Computed values

(0 1 0)-oriented monoclinic Ti2V3Si4 surface (P2_1/c, #14), 6.4 Å thick film by DFT (LDA) -> WF 4.1 eV